amorphous HfO₂ with 6.7 OH/nm², reaction HfCl4 → HfCl3* + Cl* at a full inhibitor layer of HCOOH (bound by HCOOH + OH* → CHO2* + H2O; 6.7 per nm²), 1.19 nm² cell by optB88-vdW//r2SCAN+rVV10 (remark: not checked against measurements; from a constrained structure, not a true saddle; one patch of a glass that a learned potential made; other bonds change too) → E_TS − E(separated reactants) 0.71 eV, activation energy E_a referenced to the adsorbed state 1.93 eV, inhibitor-induced shift in transition-state energy (inhibited minus uninhibited surface, each at its best site) 2.71 eV